Calculated properties

1. gas-phase ligand exchange MoH2(EtCp)2 + AlH3 → MoH3(EtCp) + AlH2(EtCp): ωB97X-D3(BJ) ΔS$_{TS}$ (298 K, 1 bar, singlet, step 2 of 2, vs. separated reactants) -172.6 J/(mol K), zero-point energy contribution to the transition-state enthalpy relative to the separated reactants (singlet pathway, step 2 of 2) 10.1 kJ/mol